## P1 Sr1 (C2/m)
MS-PBEl results
density of states within about 0.2 eV of the Fermi level: 0.489 states/eV per atom

## F1 S1 Tb1 (P4/nmm)
DFT-LDA results
net moment: 2.00 μB/atom